First-principles data

kesterite AgCuZnSnSe4, Pr-on-Ag substitution / HSE06 hybrid DFT (remark: further charges may be stable; 4f levels left out) / transition level above valence band (+2/0) 0.62 eV / transition level below conduction band (+2/0) 0.17 eV
CsNO3 (cesium nitrate) [P3_1], (11-20) facet, top layer O, then a half layer of O, Cs2N2O2 (out of Cs3N3O2), 2 O (out of 3 O) and O, from the bulk band edges / HSE06 hybrid DFT / electron affinity 1.68 eV